diamond (111) face with all other surface sites capped by H atoms, reaction H(g) + CH3* → CH4(g) (abstraction by a radical) at a surface C atom, a neighbouring C bears H, 0.88 nm² cell | ωB97M-V//r²SCAN+rVV10 with a CCSD(T) cluster correction (remark: not checked against measurements) | E_ads before reaction (negative = bound) -0.02 eV | reaction energy after desorption of the gaseous product, relative to the separated reactants -0.94 eV | E_rxn with the gaseous product still adsorbed, relative to the separated reactants -1.10 eV | desorption energy of the gas-phase product 0.16 eV
the aqueous reaction Br2 + Al(OH)2(AsH2)(H2O) → AsH2Br + AlBr(OH)2(H2O), undissociated molecules at 1 mol/L in pure water, no explicit solvent | r²SCAN-D4/SMD//B3LYP-D4 (remark: checked against only a few measurements) | ΔG of reaction (25 °C) -264.3 kJ mol⁻¹
trisilylamine adsorbed on Ge(100)-(2×1), with one OH and one H on each dimer, and every OH on the same side of the row, coverage 0.78 per nm², reacted: split into Si3NOH9 (with OH from the surface, unbound) and H (on Ge), 1 Si-H bond opened | rev-vdW-DF2//r²SCAN+rVV10 (remark: not checked against measurements; other products may be lower) | reactive adsorption energy from the gas (negative if exothermic) -1.45 eV
aqueous [Ge(C9H6NO)(OH)3], trigonal bipyramidal, singlet, ligand bound by 1 phenolic O and 1 ring N; ligand, in any protonation state: 8-hydroxyquinolinate | B3LYP-D4/C-PCM with no outer waters | highest harmonic frequency 3799 cm^-1
α-Al2O3 (R-3c), Mn dopant on an Al site, charge 0, spin 2, about C1 symmetry, nucleus: O with 3 Al at 1.88 to 2.01 Å and 1 Mn at 1.95 Å, 1.95 Å from the atom with the most spin | DD-PBE0 on HSE06 geometries | ¹⁷O isotropic hyperfine coupling constant 1.78 MHz | anisotropic part b of the ¹⁷O hyperfine interaction (A∥ = a_iso + 2b) 1.72 MHz | quadrupolar coupling constant χ of oxygen-17 2.82 MHz | Voronoi spin population of the atom -0.015 electrons
monoclinic Ga2O3, Be dopant on a Ga site, on the Ga site with 4 O neighbours at a mean 1.84 Å, net spin 2 μB at charge +1 and 1 μB at charge 0 | HSE (remark: the same atoms are lower as another defect; the host also self-traps holes; from an extrapolated curve; such barriers missed their lab check, and real ones can be far lower) | classical hole trapping barrier from configuration-coordinate potential energy curves, defect charge 0 before capture 0.08 eV | Marcus barrier for hole capture in charge state 0 0.08 eV
aqueous-phase reaction of OH⁻ with GeH2(GeH3)-GeH3 (Ge cluster model) that breaks the Ge-Ge bond, 1 further explicit water, etchant at 1 mol/L, direct path with no adduct | ωB97M-V/C-PCM//B3LYP-D4 (remark: this method missed its lab check; with so few waters the separated reactants lie too high, so the etchant seems too reactive) | ΔG_RC relative to isolated reactants (T = 25 °C) 34.2 kJ mol⁻¹ | G_rel of the intermediate after bond scission and attachment of a new group to the center (25 °C, reference: separated reactants) 28.1 kJ mol⁻¹ | relative free energy of the second transition structure (H transfer) at 25 °C, with the sum of the isolated reactants set to zero 73.2 kJ mol⁻¹ | product-complex free energy at 25 °C, referenced to the free reactants 33.2 kJ mol⁻¹
HfSiO4 (I4_1/amd), Si antisite on the Hf site adjacent to a B dopant on a Si site, charge -2, Cs symmetry, local vibrational mode: the 3rd highest of 3, in a phonon gap | r²SCAN (remark: its lab check passed, but had no case like this) | harmonic wavenumber 779 cm^-1 | mode wavenumber in the harmonic approximation (defect B as B-10 rather than B-11) 797 cm^-1
Sb on Hf's site in free-standing monolayer 1T-HfS2 | HSE (remark: not checked against measurements) | formation energy when neutral (from solid Sb and hcp Hf) 5.29 eV
ZrSiO4 (I41/amd), La on Zr's site, charge +1, spin 1, about C1 symmetry, nucleus: O with 1 Si at 1.65 Å and 1 Zr at 2.11 Å, with the most spin | DD-PBE0 on HSE06 geometries (remark: the defect's images may have set the spin's place) | ¹⁷O isotropic hyperfine coupling constant -29.0 MHz | anisotropic part b of the ¹⁷O hyperfine interaction (A∥ = a_iso + 2b) -45.5 MHz | quadrupolar coupling constant χ of oxygen-17 -9.27 MHz | Voronoi spin population of the atom 0.558 electrons
hexagonal La2O3 (P-3m1), Zn on La's site, charge +1, spin 1, about Cs symmetry, nucleus: Zn with 4 O at 2.00 to 2.09 Å, part of the defect, 3.34 Å from the atom with the most spin | PBEsol on HSE06 geometries (remark: a lower, rearranged state exists) | eQV_zz/h (⁶⁷Zn) 20.7 MHz | Voronoi spin population of the atom -0.004 electrons
amorphous indium gallium zinc oxide with an atomic ratio of In:Ga:Zn = 1:3:2, Ga atom (bonded to 5 O; 3.72 Å from the defect) at an O vacancy (charge +2; the missing O was bonded to 1 In, 1 Ga and 2 Zn; nearest metals Ga at 1.9 Å, Zn at 2.3 Å, Zn at 2.3 Å, In at 2.8 Å and Zn at 3.4 Å) | r²SCAN (remark: such values missed their lab check; a learned potential made the glass) | C_Q(⁷¹Ga) -12.7 MHz | asymmetry parameter η of the electric field gradient tensor 0.38